DFT results

With r2SCAN+rVV10, we obtain for a substitutional Tl impurity at the Hg site in ordered Cd₀.₇₅Hg₀.₂₅Se (Pmn2₁, no. 31) (sublattice concentration 1/4) (remark: doubtful: it includes the strain energy of another functional's geometry) a substitution energy E_sub of 0.5 eV.

Calculations on a substitutional P impurity at the Se site in AlInCdSe₄ (I4̄, no. 82) (sublattice concentration 1/20) with DFT-HSE06 (remark: doubtful: it includes the strain energy of another functional's geometry) yield a substitution energy E_sub of 2.1 eV.

Calculations on a substitutional Hf impurity at the Zr site in ZrLaTe₃ (C2/m, no. 12) (sublattice concentration 1/6) with r2SCAN+D3(BJ)-ATM (remark: doubtful: it includes the strain energy of another functional's geometry) yield a substitution energy E_sub of 0.4 eV.

With SevenNet-l3i5 (machine-learned potential), we obtain for a substitutional Nb impurity at the Zr site in a sheet of ZrHf₂S₄Se₂ (sublattice concentration 1/4) a substitution energy E_sub of 1.8 eV.

With DFT-HSE06, we obtain for a substitutional Sn impurity at the In site in Al₅InPAs₅ (P3m1, no. 156) (sublattice concentration 1/4) (remark: doubtful: it includes the strain energy of another functional's geometry) a substitution energy E_sub of 1.5 eV.

With DFT-r2SCAN, we obtain for a substitutional In impurity at the Ge site (site 2 of 2) in ordered GeSb₂S₁.₅Te₂.₅ (Cm, no. 8) (sublattice concentration 1/6) (remark: doubtful: it includes the strain energy of another functional's geometry) a substitution energy E_sub of -0.7 eV.

With DFT-HSE06, we obtain for a substitutional Hf impurity at the Sc site in AlScGe (P4/nmm, no. 129) (sublattice concentration 1/8) a substitution energy E_sub of 0.2 eV.

With DFT-HSE06, we obtain for a substitutional B impurity at the O site in Rh₃CaO₄ (Pm3̄n, no. 223) (sublattice concentration 1/16) a substitution energy E_sub of 3.8 eV.

Calculations on a substitutional Si impurity at the B site (site 1 of 2) in ordered In₀.₅Al₁.₅BAs₃ (P1, no. 1) (sublattice concentration 1/4) with PET-OMat-S (machine-learned potential) yield a substitution energy E_sub of -1.0 eV.

With AM05, we obtain for a substitutional Pt impurity at the Co site in Al₂CoLaMg (P4/mmm, no. 123) (sublattice concentration 1/8) (remark: doubtful: it includes the strain energy of another functional's geometry) a substitution energy E_sub of -0.8 eV.

Calculations on a substitutional Si impurity at the As site (8-fold site) in InIr₄La₂As₃ (P4̄m2, no. 115) (sublattice concentration 1/12) with PET-OMAD-S (machine-learned potential) yield a substitution energy E_sub of -0.4 eV.

Calculations on a substitutional Fe impurity at the Mo site in NiCo₂Mo (I4̄m2, no. 119) (sublattice concentration 1/9) with DFT-r2SCAN (remark: doubtful: it includes the strain energy of another functional's geometry) yield a substitution energy E_sub of -0.5 eV.